{"compound": "AlFe2Ti", "space_group": "#123", "method": "HSE", "net magnetization [μ_B/atom]": 0.02, "experiment": "AlFe2Ti (phase not stated): saturation moment per atom 0.0275 μB (4.2 K)"}
{"compound": "RbMgAuTe2", "space_group": "I-4m2", "system": "on the lattice of RbMgAgTe2", "method": "DD-RSH-CAM", "calculated bandgap [eV]": 1.96}
{"compound": "Mg5Hg3S7Se", "space_group": "#156", "system": "-1% biaxial strain in the (0001) plane", "method": "r²SCAN", "εzz (z normal to the (0001) plane) [%]": 0.927}
{"compound": "KB2BiO6", "space_group": "#148", "method": "DFT-LDA", "remark": "doubtful", "hole effective mass (harmonic mean over directions) [m₀]": 3.974}
{"compound": "CdZr3Se", "space_group": "Cmcm", "method": "GGA-PBEsol", "bulk modulus K [GPa]": 108}
{"compound": "GeSi4C2", "space_group": "#160", "system": "+1.5% biaxial strain in the (0001) plane, other dimensions held", "method": "HSE", "calculated bandgap [eV]": 0.00}
{"compound": "Al5Co2Ta", "space_group": "#139", "method": "GGA-PBEsol", "C33 [GPa]": 256.7, "C44 [GPa]": 116.1, "polycrystalline Poisson's ratio ν (Hill average)": 0.218, "polycrystalline longitudinal elastic wave velocity vl [km/s]": 6.725, "vt (polycrystal) [km/s]": 4.037, "Debye temperature from elastic constants [K]": 558.9}
{"compound": "TlLuSe2", "space_group": "#166", "method": "GGA-PBEsol", "calculated min. direct gap [eV]": 1.611}
{"compound": "2H-WTe2", "space_group": "#194", "system": "at 1 GPa", "method": "r2SCAN+rVV10", "lattice constant a [Å]": 3.529, "c [Å]": 14.01, "theoretical density [g/cm3]": 9.651, "mean nearest-neighbour (NN) spacing [Å]": 2.721, "shortest W nearest-neighbour distance [Å]": 2.721, "first-shell W bond distance (max.) [Å]": 2.721, "experiment": "WTe2 (Pmn21) at ambient pressure: density 9.43 g/cm³"}
{"compound": "Bi2NiRuTi2", "space_group": "#122", "method": "r²SCAN", "formation enthalpy [eV/atom]": -0.36}
{"compound": "Pb4SnSe2Te3", "space_group": "R-3m", "system": "+1.5% biaxial strain in the (0001) plane", "method": "HSE", "εzz (z normal to the (0001) plane) [%]": -1.510}
{"compound": "TiBr2Cl", "space_group": "#40", "method": "DFT-LDA", "net magnetization [μ_B/atom]": 0.05}
{"compound": "CoGe", "space_group": "#191", "method": "r²SCAN", "mean atomic volume [Å3/atom]": 13.5}
{"compound": "fluorite AmO2", "system": "+2.25% biaxial strain in the (001) plane", "method": "LDA+U", "remark": "doubtful", "near-Fermi-level density of states (DOS, window half-width ≈ 0.2 eV) [states/eV per atom]": 0.575, "average Fermi velocity [10⁵ m/s]": 3.031, "spin polarization ratio near the Fermi energy [%]": 100}
{"compound": "Pb2TiTaO6", "space_group": "P4/mmm", "method": "PET-OMat-S (machine-learned potential)", "arithmetic mean of the Voigt and Reuss shear moduli [GPa]": 75.95, "E_VRH [GPa]": 198.6, "polycrystalline Poisson's ratio ν (Hill average)": 0.307, "polycrystalline longitudinal elastic wave velocity vl [km/s]": 5.419, "vt (polycrystal) [km/s]": 2.858, "Debye temperature from elastic constants [K]": 402.5}
{"compound": "LiZnInSe3", "space_group": "Cm", "method": "GGA-PBEsol", "mean distance d_avg of the 4 nearest atoms from the Li site [Å]": 2.511}